Simulation summary

ordered CuS0.5Te0.5 (I-42d) by TM -> density of electronic states g(E) within roughly 0.4 eV on either side of the Fermi level 0.690 states/eV per atom
Cd3AsI3 (Pm), arsenic-site tin (Sn_As), 1 out of 4 by r2SCAN+rVV10 (remark: doubtful: it includes the strain energy of another functional's geometry) -> substitutional energy 1.76 eV